Simulation summary

* borophosphosilicate glass with three B and two P to 14 Si (modelled as Si28B6P4O75), one HF molecule: transition-state theory on PBE0-D3(BJ) on r2SCAN+rVV10 geometries (remark: not checked against measurements; the glass is a bond-switching model; may hold only below about 10^1 Pa; for the intact gas, which may also react with the glass; uncertain by an order of magnitude or more; a real film may be far more permeable) log10 of the permeability in mol/(m s Pa) (dilute gas, 25 °C, median over 5 cells) -16.3
* OSG network (SiCOH) of composition Si27C18O45H54 with 1.5 silicon atoms per CH3 group, one Ar atom, at the bottleneck of one simulation cell, centered 1.71 Å from the nearest atom of the unperturbed glass, shortest guest–host contact Ar···H 2.58 Å: transition-state theory on r2SCAN+rVV10 (remark: not checked against measurements; the glass is a bond-switching model; uncertain by an order of magnitude or more; a real film may be far more permeable) log10 of the permeability in mol/(m s Pa) (that cell's, dilute gas, 25 °C) -13.8, log10 of the permeability in mol/(m s Pa) (that cell's, dilute gas, 200 °C) -13.6, log10 of the permeability in mol/(m s Pa) (that cell's, dilute gas, 400 °C) -13.5
* SiO2 (amorphous, densified), one HCl molecule: transition-state theory on rev-vdW-DF2 on r2SCAN+rVV10 geometries (remark: not checked against measurements; the glass is a bond-switching model; for the intact gas, which may also react with the glass; uncertain by an order of magnitude or more; a real film may be far more permeable; in some cells the top is approximate, as no saddle converged) log10 of the permeability in mol/(m s Pa) (dilute gas, 25 °C, median over 5 cells) -56.0, log10 of the permeability in mol/(m s Pa) (dilute gas, 200 °C, median over 5 cells) -41.2, log10 of the permeability in mol/(m s Pa) (dilute gas, 400 °C, median over 5 cells) -33.7, log10 of the permeability in mol/(m s Pa) (dilute gas, 900 °C, median over 5 cells) -26.0
* a-SiCN:H with 39 at.% H (modeled as Si36N22C28H54), one Ne atom, bottleneck ring of one model cell (12 Si, 5 C, 7 N), center-to-nearest-atom distance 1.75 Å in the undisturbed glass, minimum contact distance 2.01 Å (Ne···H): transition-state theory on r2SCAN+rVV10 (remark: not checked against measurements; the glass is a bond-switching model; uncertain by an order of magnitude or more; a real film may be far more permeable) log10 of the permeability in mol/(m s Pa) (that cell's, dilute gas, 25 °C) -25.4, log10 of the permeability in mol/(m s Pa) (that cell's, dilute gas, 200 °C) -21.1, log10 of the permeability in mol/(m s Pa) (that cell's, dilute gas, 400 °C) -18.9
* hydrogenated amorphous carbon (a-C:H) with 36% H (modelled as C96H54), one H2O molecule, at one cell's bottleneck, in a ring of 24 C atoms, centred 1.65 Å from the nearest atom of the undisturbed glass, closest contact H to C 1.77 Å: transition-state theory on r2SCAN+rVV10 (remark: not checked against measurements; the glass is a bond-switching model; for the intact gas, which may also react with the glass; uncertain by an order of magnitude or more; a real film may be far more permeable) log10 of the permeability in mol/(m s Pa) (that cell's, dilute gas, 200 °C) -22.4, log10 of the permeability in mol/(m s Pa) (that cell's, dilute gas, 400 °C) -20.3
* Si4O5N2 in the amorphous state, one Cl2 molecule: transition-state theory on rev-vdW-DF2 on r2SCAN+rVV10 geometries (remark: not checked against measurements; a learned potential made the glass; for the intact gas, which may also react with the glass; uncertain by an order of magnitude or more; a real film may be far more permeable) log10 of the permeability in mol/(m s Pa) (dilute gas, 25 °C, median over 5 cells) -62.1, log10 of the permeability in mol/(m s Pa) (dilute gas, 200 °C, median over 5 cells) -45.3, log10 of the permeability in mol/(m s Pa) (dilute gas, 400 °C, median over 5 cells) -36.7, log10 of the permeability in mol/(m s Pa) (dilute gas, 900 °C, median over 5 cells) -27.9
* low-k organosilicate glass (SiCOH) with a 1:3 CH3:Si ratio (Si30C10O55H30 supercell), one He atom: transition-state theory on PBE0-D3(BJ) on r2SCAN+rVV10 geometries (remark: not checked against measurements; the glass is a bond-switching model; uncertain by an order of magnitude or more; a real film may be far more permeable; in some cells the top is approximate, as no saddle converged, or what the saddle joins is unconfirmed) log10 of the permeability in mol/(m s Pa) (dilute gas, 25 °C, median over 5 cells) -14.9, log10 of the permeability in mol/(m s Pa) (dilute gas, 200 °C, median over 5 cells) -14.1, log10 of the permeability in mol/(m s Pa) (dilute gas, 400 °C, median over 5 cells) -13.6
* amorphous SiOCN with 11% H (modelled as Si40O40N18C10H14), one Ar atom: transition-state theory on r2SCAN on r2SCAN+rVV10 geometries (remark: not checked against measurements; the glass is a bond-switching model; may hold only below about 10^5 Pa; uncertain by an order of magnitude or more; a real film may be far more permeable) log10 of the permeability in mol/(m s Pa) (dilute gas, 25 °C, median over 5 cells) -35.8
* hydrogenated silicon nitride glass (SiN:H, H atomic fraction 20%) represented by Si44N62H26, one Ne atom, diffusion bottleneck in one simulation cell, ring of 8 Si + 8 N, center 1.87 Å from the nearest unperturbed host atom, closest contact d(Ne–H) = 2.12 Å: transition-state theory on r2SCAN+rVV10 (remark: not checked against measurements; the glass is a bond-switching model; the barrier is only a lower bound for its path; the top is approximate, as no saddle converged; uncertain by an order of magnitude or more; a real film may be far more permeable) log10 of the permeability in mol/(m s Pa) (that cell's, dilute gas, 25 °C) -33.7, log10 of the permeability in mol/(m s Pa) (that cell's, dilute gas, 200 °C) -26.4, log10 of the permeability in mol/(m s Pa) (that cell's, dilute gas, 400 °C) -22.7
* HfO2 in the amorphous state, one N2 molecule, at the bottleneck of one simulation cell, centered 1.68 Å from the nearest atom of the unperturbed glass, shortest guest–host contact N···O 1.74 Å: transition-state theory on r2SCAN+rVV10 (remark: not checked against measurements; a learned potential made the glass; for the intact gas, which may also react with the glass; the gas reacts beyond the saddle; the gas is partly an ion, which semilocal DFT favours; a lower path may be missing; uncertain by an order of magnitude or more; a real film may be far more permeable) log10 of the permeability in mol/(m s Pa) (that cell's, dilute gas, 25 °C) -98.8, log10 of the permeability in mol/(m s Pa) (that cell's, dilute gas, 200 °C) -68.3, log10 of the permeability in mol/(m s Pa) (that cell's, dilute gas, 400 °C) -52.8
* methylated silica glass (SiCOH) with equal numbers of methyl groups and Si atoms (simulation cell Si22C22O33H66), one HF molecule, at the bottleneck of one simulation cell, centered 1.32 Å from the nearest atom of the unperturbed glass, shortest guest–host contact H···O 1.54 Å: transition-state theory on r2SCAN+rVV10 (remark: not checked against measurements; the glass is a bond-switching model; may hold only below about 10^3 Pa; a lower path may be missing; uncertain by an order of magnitude or more; a real film may be far more permeable) log10 of the permeability in mol/(m s Pa) (that cell's, dilute gas, 25 °C) -12.9
* Si32C16O48H32 supercell representing OSG (SiCOH) with one CH2 bridge per three oxygen bridges, one HF molecule: transition-state theory on rev-vdW-DF2 on r2SCAN+rVV10 geometries (remark: not checked against measurements; the glass is a bond-switching model; may hold only below about 10^2 Pa; uncertain by an order of magnitude or more; a real film may be far more permeable) log10 of the permeability in mol/(m s Pa) (dilute gas, 25 °C, median over 5 cells) -14.4
* Al2O3 in the amorphous state, one Ar atom: transition-state theory on r2SCAN on r2SCAN+rVV10 geometries (remark: not checked against measurements; a learned potential made the glass; uncertain by an order of magnitude or more; a real film may be far more permeable; in some cells the gas only turns or shifts at the saddle, or a lower path may be missing) log10 of the permeability in mol/(m s Pa) (dilute gas, 25 °C, median over 5 cells) -103.1, log10 of the permeability in mol/(m s Pa) (dilute gas, 200 °C, median over 5 cells) -70.3, log10 of the permeability in mol/(m s Pa) (dilute gas, 400 °C, median over 5 cells) -53.7
* TiO2 in the amorphous state, one Ne atom, passing through a ring of 5 Ti and 5 O at one periodic cell's bottleneck, centred 1.79 Å from the nearest atom of the undisturbed structure, closest contact 2.18 Å between Ne of the gas and O of the glass: transition-state theory on r2SCAN+rVV10 (remark: not checked against measurements; a learned potential made the glass; uncertain by an order of magnitude or more; a real film may be far more permeable) log10 of the permeability in mol/(m s Pa) (that cell's, dilute gas, 25 °C) -47.2, log10 of the permeability in mol/(m s Pa) (that cell's, dilute gas, 200 °C) -35.0, log10 of the permeability in mol/(m s Pa) (that cell's, dilute gas, 400 °C) -28.8
* Si32P4O74 model of phosphosilicate glass with one phosphorus atom per eight silicon atoms, one H2O molecule: transition-state theory on PBE0-D3(BJ) on r2SCAN+rVV10 geometries (remark: not checked against measurements; the glass is a bond-switching model; may hold only below about 10^4 Pa; uncertain by an order of magnitude or more; a real film may be far more permeable; in some cells a lower path may be missing, or one of the path's saddles is unconfirmed, so the barrier may be too low) log10 of the permeability in mol/(m s Pa) (dilute gas, 25 °C, median over 5 cells) -20.9
* amorphous SiOC (9 at.% C, no H, modeled as Si42C10O64), one H2 molecule, passing through a ring of 10 Si, 1 C and 9 O at one periodic cell's bottleneck, centred 2.33 Å from the nearest atom of the undisturbed structure, closest contact 2.20 Å between H of the gas and O of the glass: transition-state theory on r2SCAN+rVV10 (remark: not checked against measurements; the glass is a bond-switching model; uncertain by an order of magnitude or more; a real film may be far more permeable) log10 of the permeability in mol/(m s Pa) (that cell's, dilute gas, 25 °C) -16.9, log10 of the permeability in mol/(m s Pa) (that cell's, dilute gas, 200 °C) -15.5, log10 of the permeability in mol/(m s Pa) (that cell's, dilute gas, 400 °C) -14.8, log10 of the permeability in mol/(m s Pa) (that cell's, dilute gas, 900 °C) -13.9